Simulation summary

We ran r²SCAN on orthorhombic Co1 Ir1 Mo1 W1 (Pmmm) (+1.2% (001) biaxial strain) and found that its minimum optical phonon frequency ω_min at the Γ point (imaginary modes negative) is 118.3 cm^-1.
When tetragonal Rh1 Ti2 (I4/mmm) (+1% (100) biaxial strain, out-of-plane dimension fixed) is calculated with HSE06, the minimum optical phonon frequency ω_min at the Γ point (imaginary modes negative) is 168.8 cm^-1.
When monoclinic Bi1 Cs2 La1 Se4 (P2/m) is calculated with PBEsol, the minimum optical phonon frequency ω_min at the Γ point (imaginary modes negative) is 37.26 cm^-1, the mean electronic dielectric constant ε_∞ is 6.956 and the n_avg (long-wavelength limit, mean over directions) is 2.638.
When tetragonal Ca1 P1 Zr1 (P4/nmm) is calculated with PBEsol, the minimum optical phonon frequency ω_min at the Γ point (imaginary modes negative) is 144.1 cm^-1, the basal-plane resistivity due to electron-phonon scattering at 300 K is 14.16 μΩ·cm, the phonon-limited resistivity along the c axis at 300 K is 155.8 μΩ·cm, the electron-phonon interaction constant lambda is 0.182 and the 300 K electron mean free path is 15.80 nm.
When rhombohedral Ag1 Ba2 Cl1 O2 (R-3m) is calculated with PBEsol, the minimum optical phonon frequency ω_min at the Γ point (imaginary modes negative) is 44.76 cm^-1, the average lattice thermal conductivity at 300 K is 3.047 W/(m·K), the lattice thermal conductivity perpendicular to the c axis at 300 K is 3.269 W/(m·K), the lattice thermal conductivity parallel to c (300 K) is 2.604 W/(m·K) and the mean phonon thermal conductivity κ_ph at 300 K, excluding phonon-isotope scattering is 3.067 W/(m·K).
We ran PET-MAD-S 1.6 (machine-learned potential) on tetragonal At2 Cl2 Cs2 Pb1 (I4/mmm) (at p = 6 GPa) and found that its minimum optical phonon frequency ω_min at the Γ point (imaginary modes negative) is 25.35 cm^-1.
When cubic Cs2TeI6 (cesium hexaiodotellurate) (Fm-3m) is calculated with PBEsol, the minimum optical phonon frequency ω_min at the Γ point (imaginary modes negative) is 12.63 cm^-1.
We ran r²SCAN on rhombohedral F6 Ni1 W1 (R-3) and found that its minimum optical phonon frequency ω_min at the Γ point (imaginary modes negative) is 125.7 cm^-1.